Computed values

Q: What does transition-state theory on optB88-vdW//r2SCAN+rVV10 give for the reaction [C7H7N]H* + Ru(EtCp)2 → [C7H7N]Ru(EtCp)* + EtCpH (Ru(EtCp)2 = bis(ethylcyclopentadienyl)ruthenium) at a full inhibitor layer of p-toluidine (bound by toluidine → C7H8N* + ½ H2; 4.0 per nm²), less one molecule per cell, on clean Cu(111) (1.48 nm² supercell, gas pressure 10 Pa) (remark: not checked against measurements; a lower path may exist; a spectator ligand has slipped on or left its metal; with estimated vibrations)?
A: The log10 of the rate constant of the reaction from the adsorbed state in s⁻¹ (250 °C) is -6.6.

Q: What does HSE06-D3(BJ)//r2SCAN+rVV10 give for the reaction [C6H6N]* + Ru(EtCp)2 → EtCp* + [C6H6N]Ru(EtCp) (Ru(EtCp)2 = bis(ethylcyclopentadienyl)ruthenium) at a full inhibitor layer of aniline (bound by aniline + OH* → C6H6N* + H2O; 4.6 per nm²), less one molecule per cell, on OH-covered m-HfO₂(-111) (terminal hydroxyls: 2.3 nm⁻², bridging hydroxyls: 2.3 nm⁻²) (A = 1.31 nm² per cell) (remark: not checked against measurements; from a constrained structure, not a true saddle)?
A: The transition-state energy (relative to the separated reactants) is 5.69 eV and the activation barrier (from the adsorbed state) is 6.53 eV.